r2SCAN+rVV10 predicts that the etch step (*O)2SiCl2 + HCl(g) → (*O)SiCl3 + *OH (HCl breaking the Si-O back bond) on hydroxylated α-quartz SiO2(0001) (9.7 geminal silanols/nm²) (simulation cell of 1.44 nm²) has an interatomic distance between the newly bonded Si and Cl atoms in the product of 2.04 angstrom and an interatomic distance between the newly bonded O and H atoms in the product of 0.97 angstrom.
r2SCAN+rVV10 predicts that a surface Hf atom (bonded to 6 O, and to F of the adsorbate; 1.3 Å below the adsorbate-free surface's top heavy atom) beside reacted SiMe3F (split into C3H9Si (on O) and F (on Hf)) on clean monoclinic HfO2(-111) surface (θ = 0.76 nm⁻²) (remark: other products may be lower) has a min. Hf-O bond distance of 2.05 angstrom, a d_max(Hf–O) of 2.23 angstrom and a Hf–F bond length to the adsorbate of 2.02 angstrom.
r2SCAN gives cubic Ru in Fm-3m, #225 (tensile axis [100], superimposed isotropic tension held at 2 GPa, remaining stresses relaxed, with the hydrostatically expanded crystal as the stress and strain reference) (remark: past the first instability in r2SCAN) a strain enthalpy at 7.5% tensile strain of 74.5 meV atom⁻¹, a strain enthalpy at 10% tensile strain of 129.9 meV atom⁻¹, a strain enthalpy at 12.5% tensile strain of 197.7 meV atom⁻¹, a strain enthalpy at 15% tensile strain of 275.8 meV atom⁻¹, a strain enthalpy at 17.5% tensile strain of 361.3 meV atom⁻¹ and a strain enthalpy at 20% tensile strain of 451.4 meV atom⁻¹.
HISS predicts that a Be–Zn defect pair (BeGa–ZnGa) in GaN (total spin moment of 1 μB in the -1 charge state and 0 μB in the -2 charge state) (remark: the pair isn't bound at some charges; such values missed their lab check) has a vertical transition energy for radiative electron capture, initial charge state -1 of 1.56 eV, a vertical defect-to-conduction-band transition energy, initial charge -2 of 3.37 eV, a classical (Franck-Condon) emission energy for radiative hole capture at charge -2 of 0.69 eV and a vertical photoionization energy for hole emission from charge state -1 of 2.49 eV.
RPBE gives a single Mn adatom at an A step (with a square microfacet) of Ni(111) (remark: the same calculation in r2SCAN+rVV10 missed its lab check on barriers) an activation energy for adatom hopping on the upper terrace of 0.053 eV, an energy barrier for hops parallel to the step, at its lower edge of 0.249 eV, an E_hop for descent over the step (from the upper edge) of 0.505 eV, an Ehrlich-Schwoebel (ES) barrier, hopping mechanism, as descent saddle minus terrace saddle of 0.542 eV, an Eex for descent of the step (from the upper edge) of 0.520 eV and an Ehrlich–Schwoebel barrier for exchange (step-descent saddle energy minus terrace saddle energy) of 0.557 eV.
r2SCAN gives a recoiling As atom in AlAs in F-43m (bonded to 4 Al, 144-atom cell at 0 K, kicked about 3° off [100], 52° from pointing at a bonded neighbour, on a line that passes 1.9 Å from the Al atom 4.3 Å ahead, one trajectory after a recoil of 13.1 eV) (remark: not checked against measurements) a stored defect energy after relaxation of 5.72 eV.
r2SCAN on HSE06 geometries gives Al on B's site next to N on B's site in h-BN in P63/mmc (at the measured lattice, charge -1, spin 1/2, about C1 symmetry, nucleus: N with 3 B at 1.43 to 1.48 Å, 1.48 Å from the atom with the most spin, the higher in isotropic coupling's size of 2 such) (remark: this charge is never the stable one; a lower, rearranged state exists) a CQ(¹⁴N) of -0.53 MHz and a site spin magnetisation (Voronoi-cell integration) of 0.044 electrons.
a mean-field microkinetic model on RPBE//rev-vdW-DF2 (worse than guessing on published processes) gives thermal ALD of ZrAl3 on Al-terminated D023-ZrAl3(110) from ZrBr4, then Al(CH3)3, then H2 (doses: 10 Pa for 2 s then 100 Pa for 10 s then 100 Pa for 10 s, with 5 s purges) (remark: this model missed its lab check; saturation is unsure, as dense layers rebuild the surface; no growth of ZrAl3, with solid C favoured; that may be false, as this functional puts deposition too far uphill; the co-reactant alone keeps depositing its own metal) a net GPC (Al, 300 °C) of 0.00 atoms/nm² and a net GPC (Zr, 300 °C) of 0.00 atoms/nm².